Calculated properties

formula  space group  functional  mean plasma frequency [eV]
Ta2Re  P-3m1  r2SCAN, from the Fermi surface  6.52
K3Au4Zn5  R3m  r2SCAN+rVV10, from the Fermi surface  3.99
Y2RuSi2  C2/m  r2SCAN, from the Fermi surface  2.14
Li5Al6H4  R-3m  r2SCAN+rVV10, from the Fermi surface  5.78
LaMg2NiIn2  Cmcm  r2SCAN, from the Fermi surface  3.80
Th2Pd2P  I4/mmm  r2SCAN+rVV10, from the Fermi surface  3.46
B2 VTc  -  r2SCAN, from the Fermi surface  5.44
CaCu4Ga  P-6m2  r2SCAN, from the Fermi surface  6.43
Cs2Cd6As5  R3m  r2SCAN, from the Fermi surface  1.49
PdPtSe4  C2/m  r2SCAN+rVV10, from the Fermi surface  3.01
MoTeSe2  P-6m2  r2SCAN+rVV10, from the Fermi surface  5.18
BaHg5Te  P4/nmm  r2SCAN+rVV10, from the Fermi surface  2.44
Ta2Ru3RhB4  P1  r2SCAN, from the Fermi surface  1.64
RbPb4Bi3  R-3m  r2SCAN, from the Fermi surface  3.44
Ni2Al  P-3m1  r2SCAN, from the Fermi surface  5.60
SrCuPH  P4/nmm  r2SCAN, from the Fermi surface  3.61